{"formula": "Mg2SiO4", "sg": "I-42d, tetragonal", "experimental value": "Mg2SiO4 (forsterite, Pnma): band gap 8.8 eV (298 K, approximate value)", "xc": "DFT (PBEsol)", "calculated widest gap near the Fermi level [eV]": 4.591, "calculated gap between filled and empty levels [eV]": 4.591}
{"formula": "Li2Ga2SeTe3", "sg": "C2", "xc": "r2SCAN meta-GGA", "volume [Å³/atom]": 28.2}
{"formula": "BiInS3", "sg": "Pnma, orthorhombic", "xc": "HISS", "remark": "doubtful", "hole mass (harmonic mean over directions) [m_e]": 1.039}
{"formula": "Lu2Cu2SrPbSe6", "sg": "Amm2, orthorhombic", "xc": "HSE06 hybrid DFT", "calculated band gap [eV]": 2.15}
{"formula": "ZrTiCu", "case": "(110)-oriented film, ≈9 Å thick, Cu → Ag substitution at the outermost Cu sites", "xc": "r2SCAN meta-GGA", "density of states within about 0.2 eV of the Fermi level [states/eV per atom]": 0.735, "spin polarisation near the Fermi level [%]": 20.02, "largest spin moment on one atom [μB]": 1.020}
{"formula": "Ga2Al2As3Sb", "sg": "P3m1", "case": "Si substituting for Al (site 2 of 2), 1 in 8", "xc": "HSE06 hybrid DFT", "calculated gap between filled and empty levels [eV]": 0.000}
{"formula": "Heusler VCo2Ga", "case": "(110) slab, 6.0-Å-thick slab", "xc": "DFT (PBEsol)", "work function [eV]": 4.77}
{"formula": "Ru5Pt", "sg": "P-62m", "case": "neutral Ru vacancy (next to 2 Pt and 10 Ru), 36-atom cell", "xc": "DFT (PBEsol)", "density of states within about 0.4 eV of the Fermi level [states/eV per atom]": 0.936}
{"formula": "RbMgSb", "sg": "P4/nmm, tetragonal", "xc": "r²SCAN+D3(BJ)", "mean electron effective mass [m_e]": 0.29}
{"formula": "Cd2Sn2SeS2Te", "sg": "P4mm, tetragonal", "xc": "BEEF-vdW", "remark": "doubtful: it includes the strain energy of another functional's geometry", "energy of mixing from Cd2Sn2Se3Te and Cd2Sn2S3Te in the P4mm structure [meV/atom]": 8.619}
{"formula": "Co3Al", "sg": "Fm-3m, cubic", "case": "iron atom occupying a cobalt lattice site (Fe_Co) (next to 4 Al and 4 Co), 1-in-24 replacement", "xc": "r2SCAN meta-GGA", "substitution energy [eV]": 0.13}
{"formula": "Mn5Co", "sg": "P-62m, hexagonal", "xc": "PET-OMat-S (machine-learned potential)", "shear modulus (Hill average) [GPa]": 105.8, "Young's modulus (Hill average) [GPa]": 268.6, "elastic constant C11 [GPa]": 359.2, "elastic constant C12 [GPa]": 155.8, "elastic constant C13 [GPa]": 92.17, "elastic constant C33 [GPa]": 353.1}